formula  symmetry  functional  remark  formation energy per atom [eV/atom]
ordered MgSn0.75Ge0.25N2  #1  HSE06  doubtful: two programs disagree under PBEsol  -0.42
intermetallic MgPt2Sn  #139  PBEsol  -  -0.61
Ba2CoAuN  P4/mmm  PBEsol  -  -0.58
ordered RbKAgAs0.5P0.5  #6  PBEsol+D3  -  -0.32